Q: What does DFT (PBE) give for Ag2Br3 (R-3c, rhombohedral)?
A: The a-axis length is 7.028 Å, the c is 19.12 Å, the crystallographic density Dx is 5.548 g/cm^3 and the mean distance to the closest neighbouring atom is 2.797 Å.

Q: What does DFT (PBE) give for Fe2Co2PtNi7 (Pmm2, orthorhombic)?
A: The a-axis length is 3.571 Å, the b-axis length is 3.626 Å, the c is 10.62 Å, the crystallographic density Dx is 10.09 g/cm^3, the mean distance to the closest neighbouring atom is 2.489 Å and the shortest Co–neighbor distance in the first coordination shell is 2.467 Å.

Task: estimate the DFT (PBE) result for LuFeCrO4 (R3m, rhombohedral) (+2.4% uniaxial strain along [0001]).
Answer: a-axis length 3.416 Å, c 25.78 Å, crystallographic density Dx 6.631 g/cm^3, mean distance to the closest neighbouring atom 2.027 Å, shortest O–neighbor distance in the first coordination shell 1.975 Å and longest O–neighbour distance in the first coordination sphere 2.069 Å

Q: What does DFT (PBE) give for a sheet of Sb2SeTe2?
A: The a-axis length is 4.231 Å, the mean distance to the closest neighbouring atom is 3.008 Å, the geometric thickness (center to center of the outermost atoms) is 7.098 Å, the shortest Te–neighbor distance in the first coordination shell is 3.001 Å and the longest Te–neighbour distance in the first coordination sphere is 3.001 Å.

Q: What does DFT (r2SCAN) give for Nb8CN7 (C2/m, monoclinic)?
A: The a-axis length is 10.34 Å, the b-axis length is 5.972 Å, the c is 7.582 Å, the crystallographic density Dx is 8.274 g/cm^3, the mean distance to the closest neighbouring atom is 2.203 Å and the β (conventional cell) is 133.0 deg.

Task: estimate the PBE+U result for Sr4Ti2MnO10 (I4/mmm).
Answer: a-axis length 3.930 Å and c 28.17 Å

Q: What does DFT (PBEsol) give for CoZnTe2 (P-4m2, tetragonal) (+3% biaxial strain in the (001) plane)?
A: The a-axis length is 4.286 Å, the c is 5.653 Å, the crystallographic density Dx is 6.067 g/cm^3, the mean distance to the closest neighbouring atom is 2.538 Å, the shortest Zn–neighbor distance in the first coordination shell is 2.631 Å and the longest Zn–neighbour distance in the first coordination sphere is 2.631 Å.

Measurements on FeCr2S4 (daubreeite, spinel type, Fd-3m) at ambient pressure find a = 9.966 Å (298 K, X-ray diffraction). Measurements on FeCr2S4 (spinel, Fd-3m) at ambient pressure find a density of 3.83 g/cm³ (experimental density).
Q: What does DFT (PBE) give for FeCr2S4 (Fd-3m) (at 5 GPa)?
A: The a-axis length is 9.715 Å, the crystallographic density Dx is 4.174 g/cm^3 and the mean distance to the closest neighbouring atom is 2.263 Å.

Q: What does DFT (r2SCAN) give for Si7Ge3Sn4 (Imm2, orthorhombic) (+1% uniaxial strain along [010])?
A: The a-axis length is 4.076 Å, the b-axis length is 4.152 Å, the c is 40.72 Å, the crystallographic density Dx is 4.286 g/cm^3, the mean distance to the closest neighbouring atom is 2.478 Å and the shortest Ge–neighbor distance in the first coordination shell is 2.440 Å.

Task: estimate the DFT (r2SCAN) result for TiTaWN3 (Pm) (at 3 GPa).
Answer: a-axis length 5.729 Å, b-axis length 2.883 Å, c 7.526 Å, crystallographic density Dx 12.42 g/cm^3, mean distance to the closest neighbouring atom 2.156 Å and shortest Ti–neighbor distance in the first coordination shell 2.149 Å

Task: estimate the DFT (PBEsol) result for Nb6WC2N5 (P3m1) (+1% biaxial strain in the (0001) plane).
Answer: a-axis length 2.976 Å, c 19.88 Å, crystallographic density Dx 9.099 g/cm^3, mean distance to the closest neighbouring atom 2.206 Å, shortest Nb–neighbor distance in the first coordination shell 2.199 Å and longest Nb–neighbour distance in the first coordination sphere 2.307 Å

Q: What does DFT (r2SCAN) give for InGa2Al2As5 (Cm, monoclinic) (-2% biaxial strain in the (001) plane)?
A: The a-axis length is 13.21 Å, the b-axis length is 3.987 Å, the c is 9.999 Å, the crystallographic density Dx is 4.879 g/cm^3, the mean distance to the closest neighbouring atom is 2.446 Å and the shortest Ga–neighbor distance in the first coordination shell is 2.436 Å.